β-Ga2O3, O-site Te (Te_O), oxygen site having 3 gallium neighbours, mean distance 1.91 Å, excess of spin-up over spin-down worth 1 μB at charge +5 and 0 μB at charge +4
functional: HISS
remark: it has rearranged away from the named sites; one charge is never the lowest (negative U); the same atoms are lower as another defect; an unsure charge correction; such values missed their lab check
relaxation energy (charge +5, from the geometry of charge +4): 1.53 eV
Huang Rhys factor (charge +5, from the geometry of charge +4): 61
effective phonon energy (charge +5, along the +5/+4 configuration coordinate): 21 meV
relaxation energy (charge +4, from the geometry of charge +5): 1.46 eV
Huang Rhys factor (charge +4, from the geometry of charge +5): 67
effective phonon energy (charge +4, along the +5/+4 configuration coordinate): 18 meV

oxidation of the Ge–Si bond in the SiGe cluster model GeH2(SiH3)-SiH3 by HO2⁻ in water, reactants plus 2 explicit H2O, etchant conc. 1 M, multistep oxidative route
functional: ωB97M-V/SMD//B3LYP-D4
remark: this method missed its lab check; ωB97M-V's barriers for Ge and SiGe are far above those from measured etch rates
Gibbs energy barrier at 25 °C (largest rise from the reactants or any minimum reached first): 48.9 kJ/mol
log10 of the Eyring rate per bond in s⁻¹ (25 °C, 1 mol/L of etchant): 4.2
log10 of the second-order Eyring rate constant per bond in L mol⁻¹ s⁻¹ (25 °C, dilute limit): 4.2

single S-for-Mo substitution in a freestanding 2H-MoS2 monolayer strained in plane to ε_xx = ε_yy = +2%
functional: HSE06
remark: not checked against measurements
formation energy when neutral (from α-S and bcc Mo): 6.62 eV
formation energy when neutral (Mo-rich): 8.07 eV
formation energy when neutral (S-rich): 3.74 eV

amorphous InGaZnO4 with a low mass density of 5.53 g cm⁻³, Zn atom (with a share of the trapped electrons; neighbours O at 1.94, 2.04 and 2.42 Å; nearest metal Ga at 2.49 Å; 1.68 Å from the defect) at an O vacancy (charge 0; the missing O was bonded to 1 Ga and 2 Zn; nearest metals Zn at 1.7 Å, Ga at 1.9 Å, Zn at 2.5 Å, Zn at 3.3 Å and Ga at 3.8 Å)
functional: LAK on r2SCAN geometries
remark: such values missed their lab check; a learned potential made the glass; it may ionize in a larger cell
quadrupole coupling C_Q of ⁶⁷Zn: 42.9 MHz
field-gradient asymmetry η: 0.32

dissociative ionization of gas-phase TiCl3(NCO) by electron impact to give TiCl2(NCO)⁺ + Cl + 2e⁻
functional: r2SCAN-D4//ωB97X-D3(BJ)
remark: not checked against measurements
thermochemical threshold energy at 0 K: 12.60 eV

structurally rearranged NH2- and NH-functionalized amorphous Si3N4 with chlorine in place of 0.9 NH2 groups per square nanometer, A = 1.16 nm² per surface cell
functional: r2SCAN+rVV10
remark: from a provisional projection; one patch of a glass that a learned potential made
mean Cl-Si ICOHP (added Cl bonded to 1 Si): -6.71 eV
mean Cl-Si bond order ICOBI (added Cl bonded to 1 Si): 0.76

methylated a-SiO2 representing SiOCH, with surface densities of 2.8 nm⁻² for Si-CH3 and 1.4 nm⁻² for OH, reaction O-H* + Mo(cht)(CO)3 → O-Mo(CO)3(cht·H)* (Mo(cht)(CO)3 = tricarbonyl(cycloheptatriene)molybdenum), slab cell with a surface area of 1.45 nm²
functional: rev-vdW-DF2//r2SCAN+rVV10
remark: r2SCAN+rVV10 missed its lab check on barriers; a lower path may exist; a structure isn't fully relaxed; one patch of a glass that a learned potential made; the slab may have a lower form
activation barrier (from the adsorbed state): 0.88 eV
transition-state energy (relative to the separated reactants): 0.16 eV

SnO2 (P42/mnm) with Ti on 4.17% of the Sn sites (1.1×10²¹ cm⁻³), periodic array of neutral dopants, at the undoped r2SCAN lattice, no spin-orbit coupling
functional: HSE06 on r2SCAN geometries
remark: not checked against measurements
number of free carriers per dopant in the host's bands: 0.00
calculated band gap of the undoped host: 2.828 eV
calculated gap between the doped cell's filled and empty bands (at the sampled k-points): 2.929 eV

pristine α-Al2O3(0001), surface Al atom (bonded to 3 O, and to N of the adsorbate; 0.5 Å above the adsorbate-free surface's top heavy atom) beside intact adsorbed SiH2(NHtBu)2, θ = 0.73 nm⁻²
functional: PBEsol ΔSCF on r2SCAN+rVV10 geometries
remark: its lab check passed, but had no case like this; partly dissociated, with a bond stretched by over 18%; its calibration, in a metal, may not carry over; a bond of the surface opens
core-level Al 2p3/2 binding energy (from the vacuum level of the adsorbate-free surface, calibrated to one measured line): 78.29 eV

CoAl (Pm-3m), free-standing 3.02 nm thick (111) film, 37 atomic layers, both faces Al-terminated, 300 K, current along [10-1]
functional: PBEsol
remark: not checked against measurements
ballistic conductance per width: 16.3 G₀/nm
ballistic conductance per cross-sectional area: 0.419 ×10¹⁵ S/m²
ratio to the bulk's ballistic conductance per area: 0.962
ratio to the bulk's conductivity (at the same constant relaxation time): 0.709

co-substituted orthorhombic HfO2 (space group Pbcn, No. 60) with cation-site occupancies of 12.5% Gd and 6.25% Ti and 3.12% of the O sublattice unoccupied to balance the charge, zero pressure, one Hf26Gd4Ti2O62 SQS
functional: PBEsol
remark: not checked against measurements
shortest edge of the pseudocubic cell: 5.018 Å
middle edge of the pseudocubic cell: 5.211 Å
longest edge of the pseudocubic cell: 5.661 Å

bare Rh(111), Si atom (in C4H12N2Si; bonded to 2 N, and to 3 Rh of the surface) of reacted SiH2(NMe2)2 (split into C4H12N2Si (on Rh) and 2 × H (on Rh)), coverage 1.01 per nm²
functional: PBEsol ΔSCF on r2SCAN+rVV10 geometries
remark: not checked against measurements; other products may be lower
core-level Si 2p3/2 binding-energy shift (relative to Si bonded to 2 H and 2 N in gaseous SiH2(NMe2)2, after adding the adsorbate-free surface's work function): -0.98 eV

a-HfO2/a-InGaZn4O7 interface with a nearby oxygen vacancy, 0.9 Å deep in the a-InGaZn4O7 layer measured from interface 2, bonded to 1 Hf, 1 In and 2 Zn
functional: HSE06
remark: one site in one model; the glass itself may hold the carrier; this method missed its lab check; includes rebonding
vertical level above valence band of amorphous InGaZn4O7 (charge +1 to 0): 2.73 eV
relaxation energy after the vertical transition (charge +1 to 0): 1.02 eV
vertical level above valence band of amorphous InGaZn4O7 (charge 0 to +1): 0.69 eV
relaxation energy after the vertical transition (charge 0 to +1): 1.02 eV
mass-weighted displacement ΔQ between the charge states (+1/0): 4.9 amu^½ Å

*CHCHCHCHCH → *CHCHCHCCH + *H over Cu(111)
functional: harmonic transition-state theory on rev-vdW-DF2
remark: this method missed its lab check on barriers; the barrier may be too low, as DFT didn't follow the whole path
log10 of the forward rate constant in s⁻¹ (200 °C): 0.9
log10 of the forward rate constant in s⁻¹ (300 °C): 3.2
log10 of the forward rate constant in s⁻¹ (400 °C): 4.8
log10 of the backward rate constant in s⁻¹ (300 °C, per site at unit coverages): 5.4

breakdown of CHCHCHC already adsorbed on Co/Si-terminated CoSi(100) into CHCHC* and CH*
functional: rev-vdW-DF2
remark: this method missed its lab check
activation barrier from the adsorbed reactant: 1.50 eV

vacancy-compensated layered hexagonal GaN (buckling fixed at zero, 6.25 cation% Ca, 2.08% of N sites vacant), zero pressure, one Ga45Ca3N47 SQS
functional: r²SCAN
remark: not checked against measurements
energy relative to the wurtzite phase: 411.5 meV per formula unit

hydroxylated (0001) surface of hexagonal La2O3 with 10.0 OH groups per nm², reaction O-H* + O-Hf(NMe2)3* → (O)2Hf(NMe2)2* + HNMe2 (later ligand exchange; following O-H* + Hf(NMe2)4 → O-Hf(NMe2)3* + HNMe2; the grafted Hf is bonded to one O and two OH of the surface), lateral cell area of 1.20 nm²
functional: r2SCAN+rVV10
remark: not checked against measurements
reaction energy (to the separated products): 0.25 eV
reaction energy (to the adsorbed products, before desorption): -0.48 eV
desorption energy of the gaseous product: 0.73 eV

clean Si(001)-(2×1) with one subsurface Sn atom just below the reaction site, reaction Si2H6(g) → Si2H5* + H* (dissociative adsorption) at the two atoms of one dimer (bare Si and bare Si), lateral cell area of 2.36 nm²
functional: r2SCAN+rVV10
zero-point correction to the activation barrier (from the adsorbed state): -0.01 eV
zero-point correction to the transition-state energy (relative to the separated reactants): 0.01 eV
zero-point correction to the adsorption energy before reaction: 0.02 eV
zero-point correction to the reaction energy (from the separated reactants to the product): 0.04 eV

wurtzite GaN (P63mc), N self-interstitial (N_i), total magnetic moment 1 μB for q = +2 and 2 μB for q = +1
functional: HSE06 + one-dimensional multiphonon theory
remark: such values missed their lab check badly, and real capture can be far faster
direct multiphonon capture cross-section at 300 K (hole capture at charge +1): 5.7e-19 cm²
direct multiphonon capture cross-section at 150 K (hole capture at charge +1): 3.3e-20 cm²
direct multiphonon capture cross-section at 450 K (hole capture at charge +1): 2.3e-18 cm²
direct multiphonon capture coefficient at 300 K (hole capture at charge +1): 5.8e-12 cm³/s
activation energy of the capture cross-section near 300 K (hole capture at charge +1): 0.10 eV

free-standing (101) slab of polar orthorhombic (Pca21) Hf0.5Zr0.5O2 with 6 cation layers, polar along c, Hf and Zr ordered in alternate layers, positive face with 3 adsorbed H2O minus 1 H⁺, negative face with 3 adsorbed H2O plus 1 H⁺, all per 37 Å²
functional: r2SCAN+rVV10
remark: the same calculation in HSE06 missed its lab check; sensitive to the arrangement of H; the k-mesh can miss a band edge
ionisation energy (from the bulk band edge, polarization's positive face): 6.80 eV
ionisation energy (from the bulk band edge, polarization's negative face): 5.54 eV

diffusion of the O self-interstitial along the (110) twin boundary in monoclinic ZrO2, charge -2
functional: HSE06
remark: not checked against measurements; no finite-size charge correction; the two grains differ in potential
migration barrier (along [001]): 0.44 eV
migration barrier (in the plane, perpendicular to [001]): 0.96 eV
migration barrier in the easiest direction minus the bulk's: 0.22 eV

an adlayer of CH3O on Sc/Si-terminated ScSi(010) (axes c < a < b), 1.16 nm² cell
functional: optB88-vdW//rev-vdW-DF2
remark: not checked against measurements; the surface itself rearranges; the program warned about an electronic state
mean formation energy per adsorbate (7.7 per nm², against CH4(g), H2O(g) and H2(g)): -0.74 eV
mean formation energy per adsorbate (8.6 per nm², against CH4(g), H2O(g) and H2(g)): -0.65 eV

Si(100) 2×1 with both atoms of every dimer bearing one H, etch step (*Si)2SiF2 + HF(g) + HF(g) → (*Si)SiF3 + *SiH + HF(g) (HF breaking the Si-Si back bond, with a second HF as the proton's relay; once the site has reacted with 1 HF), A = 1.18 nm² per surface cell
functional: rev-vdW-DF2//r2SCAN+rVV10
remark: not checked against measurements
co-adsorption energy of both molecules before reaction (negative if bound): -0.61 eV

gaseous AlF3(py), name: trifluoro(pyridine)aluminium
functional: binary-encounter-Bethe (BEB) theory on Hartree-Fock orbitals with an ωB97M-V threshold
remark: not checked against measurements
total electron-impact ionization cross section at 100 eV: 15.0 Å²
total electron-impact ionization cross section at 200 eV: 13.0 Å²
total electron-impact ionization cross section at 500 eV: 8.11 Å²
total electron-impact ionization cross section at 1000 eV: 5.05 Å²